DFT results

1. BSb, sheet: PBE+D3(BJ) E_form 1.02 eV per atom
2. tetragonal Sc3Ta2N3O4 (I-4m2): PBE (remark: doubtful: it includes the strain energy of another functional's geometry) E_form -2.11 eV per atom
3. hexagonal Ag6CTe (P-6m2): PET-OMAD-S (machine-learned potential) E_form 0.73 eV per atom
4. 4H-SnS2 (P6_3mc): r2SCAN+D3(BJ) (remark: doubtful: it includes the strain energy of another functional's geometry) E_form -0.59 eV per atom; vs measured: SnS2 (hexagonal, P-3m1): formation enthalpy -153.6 kJ/mol (298.15 K)
5. orthorhombic HgMnHfF7 (Cmcm): PBE+U E_form -3.18 eV per atom
6. cubic Mg3Sb (Pm-3m): PBEsol E_form -0.19 eV per atom
7. tetragonal Au2PbGeSe4 (I-4): PET-MAD-S 1.6 (machine-learned potential) E_form -0.13 eV per atom
8. InScN2 (P3m1), P3m1 order with 12% unlike pairs: PBE (remark: doubtful: it includes the strain energy of another functional's geometry) E_form -0.81 eV per atom
9. MoWSe4 (P-6m2): optB88-vdW (remark: doubtful: it includes the strain energy of another functional's geometry) E_form -0.59 eV per atom
10. rhombohedral PbAl2ZrO6 (R32): SevenNet-0 (machine-learned potential) E_form -2.56 eV per atom
11. Ca3AsTaO7 (I4mm): LDA (remark: doubtful: it includes the strain energy of another functional's geometry) E_form -2.91 eV per atom
12. SrTaNb2O6 (Amm2): LDA E_form -2.72 eV per atom